DFT results

DFT (PBE) run on MgCdZn2O4 [P2/m] (remark: doubtful: it includes the strain energy of another functional's geometry) finished: E_mix (ref. MgZnO2 and CdZnO2, both R-3m) = 36.64 meV per atom